DFT results

ZnHg₄S₄Te (Imm2) by Stillinger-Weber (force field) => lowest optical-branch frequency at the BZ center (negative for an imaginary mode) 29.56 cm^-1
CrGe (P213), +1% biaxial strain in the (001) plane by r2SCAN => lowest optical-branch frequency at the BZ center (negative for an imaginary mode) 116.5 cm^-1